Computed values

formula & case & method & shortest nonbonded distance from adsorbate H to surface F [Å] \\
\hline
atomic H adsorbed on fluorinated α-Al2O3(0001), with 15.3 bridging F per nm² & adsorbate loading of 0.73 per nm² & r2SCAN+rVV10 & 2.90 \\